We ran DFT-HSE06 on C on O's site next to F on O's site in monoclinic HfO2 (P21/c) (charge 0, spin 1/2, on the O site with 4 Hf at a mean 2.20 Å and the O site with 3 Hf at a mean 2.08 Å, about C1 symmetry, nucleus: Hf with 5 O at 2.07 to 2.17 Å, 1 F at 2.21 Å and 1 C at 2.23 Å, 2.23 Å from the atom with the most spin) (remark: this charge is never the stable one; the isotropic part lacks core polarization) and found that its A_iso(¹⁷⁷Hf) is 97.0 MHz and its axial part (A∥ − A_iso)/2 of the ¹⁷⁷Hf hyperfine tensor is 12.6 MHz.